| Compound | Symmetry | System | Method | Remark | Result |
|---|---|---|---|---|---|
| monoclinic NaLiMgSiTe4 | No. 7 | - | r²SCAN+rVV10 | - | average volume per atom 32.2 Å^3/atom |
| hexagonal LiTiW3Si8N16 | No. 194 | - | DFT (r2SCAN) | - | flatness of the Wulff construction 9.27; particle sphericity from the Wulff construction 0.46 |
| rhombohedral RbBiO3 | No. 148 | - | r²SCAN+rVV10 | - | average volume per atom 18.1 Å^3/atom |
| orthorhombic ordered InAs0.25P0.75 | No. 38 | interstitial H atom (H(i)) | r²SCAN+rVV10, against HSE06's band edges | - | distance of the deepest charge transition level from the closer band edge 0.09 eV; defect donor level below the conduction band edge 0.09 eV; acceptor level above the VBM 1.01 eV; formation energy of interstitial H⁺ with the Fermi level at the valence band maximum 0.97 eV |
| cubic Cu3Sn | No. 221 | (111) surface | the study of adsorption in HSE06+D4 (starting from r²SCAN's structures) | - | ΔE_ads of S (HSE06-D4) -0.90 eV |
| ZrAgHg | Pnma | - | DFT (r2SCAN) | - | mass density 10.97 g/cc; energy above the convex hull of competing phases 78 meV atom⁻¹; E_coh 3.09 eV/atom; density of states at the Fermi level 0.51 per eV per atom |
| tetragonal Ti2Ni4AlGe | No. 123 | (100) surface, spin-restricted | DFT (r2SCAN) | - | surface energy per unit area 1.83 J/m² |
| tetragonal TiFeNi4Al2 | No. 123 | (112) surface | PET-MAD, on structures that it relaxed and DFT didn't | on (112), with the saddle 0.24 eV below the gas | energy barrier for dissociating gaseous NH3 on the surface from a machine learning force field (MLFF), with structures optimised by the same model 0.00 eV |
| trigonal Sr10AgO2(PO4)6 | No. 147 | - | DFT (r2SCAN) | - | average volume per atom 14.2 Å^3/atom |
| triclinic Ge10O17 | No. 1 | - | DFT (r2SCAN) | - | computed minimum vertical gap between the valence and conduction bands 2.26 eV |
| hexagonal Y5Sn4 | No. 193 | - | DFT (r2SCAN) | - | average energy of a set of vacancies 0.55 eV |
| tetragonal zirconium(IV) molybdate | No. 126 | (101) surface | DFT (r2SCAN) | - | ionization energy 8.98 eV |
| InCl | Cmcm | - | DFT (r2SCAN) | - | computed VBM–CBM gap 1.43 eV |
| tetragonal AgInSiSe4 | No. 82 | (100) surface | DFT (r2SCAN) | - | surface energy per unit area 0.37 J/m² |
| cubic Bi4Si3S12 | No. 220 | - | DFT (r2SCAN) | - | magnetization M 0.00 μ_B/atom |
| Ba15LaAcSn15O48 | P1 | no spin | B3LYP | - | E_f -2.35 eV/atom |